Calculated properties

According to a mean-field microkinetic model on optB88-vdW//rev-vdW-DF2 (worse than guessing on published processes), thermal ALD growth of NiSi on Ni,Si-terminated NiSi (111) with Ni(N,N'-diisopropylacetamidinate)2 as the first reactant and SiH2Cl2 as the second (doses: 10 Pa for 2 s then 100 Pa for 10 s, with 5 s purges, iPr-amd: N,N'-diisopropylacetamidinate) (remark: this model missed its lab check; growth from the precursor alone may be false; the precursor already loosens a ligand as it lands; the model has no sink for the precursor's carbon, so any that stays limits growth; some by-products' volatility is assumed; no growth of NiSi, with solid C favoured; that may be false, as this functional puts deposition too far uphill) has a net areal density of Ni atoms added per cycle at 100 °C of 0.00 atoms/nm² and a net areal density of Si atoms added per cycle at 100 °C of 0.00 atoms/nm².